According to r²SCAN, Na2BaSiO4 (P2_1/m, No. 11) has a formation energy of -2.69 eV atom⁻¹.
At the r2SCAN+D4 level, α-gallium germanium telluride shows a calculated smallest valence-to-conduction band separation at the same k-point of 0.56 eV.
According to r2SCAN+rVV10, Hg2AuInTe4 (101) (I-42m, No. 121) (remark: perhaps lowered by a distortion) has a surface energy of 0.27 J/m^2.
At the r²SCAN level, Mn2PtGe (P4/mmm) shows a volumetric mass density of 10.61 g cm⁻³, a decomposition energy ΔE_d (compound minus competing phases) of 29 meV per atom, a cohesive energy E_c of 4.43 eV atom⁻¹ and a DOS at E_F of 0.44 per eV per atom.
According to PBEsol+DMFT at 600 K with a fixed double counting, La4CoFeTi2Ge2N6 (P-4m2, No. 115) (double counting: fixed, bands: pbesol, kelvin: 600) has a magnetic-ion share of the DMFT DOS at the gap edge where that share is smaller (0 if gapless or if a wide band sets the gap) of 0.00 %.
According to r2SCAN+U, CaMnO(SeO3) (P1, No. 1) has a formation energy of -1.98 eV atom⁻¹.
According to r2SCAN+rVV10, Sc2Sn2O5 (P2_1/c, No. 14) has a formation energy of -2.76 eV atom⁻¹.
At the r²SCAN level, TiCr2Ir3 (P6_3/mmc, No. 194) shows a net magnetization of 0.00 Bohr magnetons per atom.
At the r²SCAN level, Y5C3P (Cmcm, No. 63) (remark: the magnetic order is undecided) shows a net magnetization of 0.05 Bohr magnetons per atom.
At the r2SCAN+rVV10 level, LaBiPdS5 (Pmc21) shows a formation energy of -0.99 eV atom⁻¹.
According to r²SCAN, KAl2SbO6 (C2/m, No. 12) (spin polarisation off) has an atomic volume of 14.5 Å³ per atom.
At the PBEsol level, MgTi2VN4 (R-3m) (remark: the magnetic order is undecided) shows a largest atom-resolved magnetic moment of 0.34 μB, a spontaneous magnetization of 0.00 T, an absolute DOS spin polarization at E_F of 0.00 % and a magnetic energy difference ΔE = E_other − E_FM (lowest-energy other order) of -2 meV per magnetic atom.
At the r²SCAN level, ZnHfRuO6 (P6322) shows a volumetric mass density of 7.22 g cm⁻³, a decomposition energy ΔE_d (compound minus competing phases) of 178 meV per atom, a cohesive energy E_c of 5.33 eV atom⁻¹ and a DOS at E_F of 0.23 per eV per atom.
At the r2SCAN+rVV10 level, Bi2GeSe5 (C2/c, No. 15) shows a net magnetization of 0.00 Bohr magnetons per atom.
At the r²SCAN level, TaMnAl (Cmcm, No. 63) shows a volumetric mass density of 9.76 g cm⁻³, a decomposition energy ΔE_d (compound minus competing phases) of -26 meV per atom, a cohesive energy E_c of 5.22 eV atom⁻¹ and a DOS at E_F of 0.59 per eV per atom.
At the r2SCAN+U level, NiHf2O6 (I4/mmm) shows a volumetric mass density of 9.68 g cm⁻³, a decomposition energy ΔE_d (compound minus competing phases) of 376 meV per atom and a DOS at E_F of 0.18 per eV per atom.